DFT results

When F on O's site in B-Nb2O5 [C2/c] (on the 8f site with 2 Nb neighbours at a mean 1.94 Å) is calculated with DD-RSH-CAM (remark: this method missed its lab check on levels), the zero-phonon line energy E_ZPL for capture of a hole by the defect with charge 0 is 4.27 eV, the reorganization energy for hole capture by the q = 0 defect is 1.01 eV, the average vibrational quantum for hole capture by a center of charge 0 is 91 meV, the lower-bound Huang-Rhys factor for capture of a hole by the defect with charge 0 is 11.1, the classical barrier for nonradiative hole capture in charge state 0 is 2.64 eV and the emission maximum assuming radiative hole capture by a center of charge 0 is 3.26 eV.
We ran hybrid DFT (HSE06) on the W interstitial (Wᵢ) in cubic diamond (carbon) (remark: a lower state may be missing; not converged with the cell's size; this method missed its lab check on levels) and found that its zero-phonon line (ZPL) for electron capture at q = +1 is 4.42 eV, its reorganization energy for electron capture by the q = +1 defect is 0.43 eV, its mean energy of the phonons coupled to electron capture by a center of charge +1 is 101 meV, its lower bound to the Huang-Rhys S factor for electron capture at a centre in charge state +1 is 4.2, its classical electron capture barrier ΔE_b (initial charge +1) is 9.31 eV and its emission maximum assuming radiative electron capture by a center of charge +1 is 3.99 eV.